C1 Ge4 Pb1 Si4 (#8) was studied in PET-MAD-S 1.6 (machine-learned potential), where its Hill-averaged shear modulus GH equals 47.88 GPa, its Young's modulus (Voigt–Reuss–Hill average) equals 120.4 GPa, its Poisson's ratio from the Hill-averaged bulk and shear moduli equals 0.258, its longitudinal sound speed in the polycrystalline material equals 5.348 km/s, its S-wave velocity of the polycrystalline material equals 3.057 km/s and its θD^el equals 371.6 K.